{"compound": "CmZnAl3", "space_group": "I4mm", "method": "r2SCAN meta-GGA", "plasma frequency [eV]": 3.41, "rms Fermi velocity [×10⁵ m/s]": 4.87, "resistivity times mean free path [×10⁻¹⁶ Ω m²]": 22.4, "lowest plasma frequency [eV]": 3.40, "highest plasma frequency [eV]": 3.43, "resistivity times mean free path along best axis [×10⁻¹⁶ Ω m²]": 22.3}